{"compound": "ZrSeS", "space_group": "P2/m, no. 10", "method": "r²SCAN+D3(BJ)", "remark": "without LO-TO splitting", "highest optical phonon frequency at Γ [1/cm]": 319}
{"compound": "Sm6ZnCu2Al3", "space_group": "Cmmm, no. 65", "method": "PBEsol", "volume [Å^3/atom]": 23}